DFT results

Crystal, Symmetry, System, Functional, Remark, Result
B₃AlSb₃As, Amm2, under 1.5 GPa pressure, r2SCAN+SOC, -, theoretical smallest direct gap 0.588 eV
W₂TiMoTe₈, Pmm2, -, r2SCAN, doubtful: it includes the strain energy of another functional's geometry, formation energy -0.3 eV per atom
PbGeAs₂, I4̄2d, -, PBEsol, "doubtful: differences from other cells or methods may come from unequal k-meshes, smearings or other settings", lowest optical phonon at the zone centre (negative if imaginary) 29.98 cm⁻¹
ZnMoO₄, P2₁/c, (001) in-plane biaxial strain of -1.5%, PBEsol, -, mean electronic relative permittivity 2.441; long-wavelength refractive index (mean over directions) 1.562